First-principles data

compound & symmetry & case & functional & mean density of states in a window of roughly ±0.4 eV centred on EF [states/eV per atom] \\
\hline
Sr2Ag4SbAs3 & P-4m2 & neutral As vacancy (8-fold site), 30-atom cell & r²SCAN+SOC & 0.232 \\